DFT results

We ran an independent-particle absorption spectrum (r2SCAN+rVV10, shifted to HSE06's gap) on SnICl [Pnma] and found that its birefringence Δn at 589 nm is 0.324, its index of refraction n for 589 nm light is 2.69 and its theoretical absorption onset offset E_onset − Eg is 0.03 eV.

When Pd3P2Se6S2 [P-3m1] is calculated with DFT (r2SCAN), the high-frequency dielectric constant is 7.32.

When Sc2InZrN2 [P63/mmc] is calculated with DFT (r2SCAN), the total magnetic moment per atom is 0.0 μB per atom.

When KAg3S2 [Fd-3m] is calculated with an independent-particle absorption spectrum (r2SCAN, shifted to HSE06's gap), the IPA optical dielectric constant is 5.66, the zero-frequency birefringence at the independent-particle level is 0.000, the long-wavelength refractive index (IPA) is 2.38, the spread in the absorption edge across light polarizations is 0.00 eV and the theoretical absorption onset offset E_onset − Eg is 0.44 eV.

When D88 Mo5Si3 is calculated with DFT (r2SCAN), the ΔHf is -0.3 eV atom⁻¹. Experiment gives Mo5Si3 (I4/mcm) a formation enthalpy of -285 kJ/mol (298 K).

When Ti2AuN MAX phase is calculated with DFT (PBEsol), the square-wire resistivity ρ (w = 8 nm, T = 300 K) is 46.7 uOhm cm.

When Li2MgGeO4 [P2/c] is calculated with DFT (r2SCAN) (remark: without LO-TO splitting), the highest optical phonon frequency at Γ is 704 1/cm.

When LaBiOS2 [P21/m] is calculated with DFT (r2SCAN), the mh* along the heaviest direction is 12.17 mₑ, the VB1–VB2 splitting at the VBM is 0.13 eV, the smallest splitting between the lowest and next conduction bands near the conduction band minimum is 0.00 eV, the smallest separation ΔE_min to the next band for near-edge hole states is 0.00 eV and the electron effective mass averaged in the layer plane from r2SCAN is 0.18 mₑ.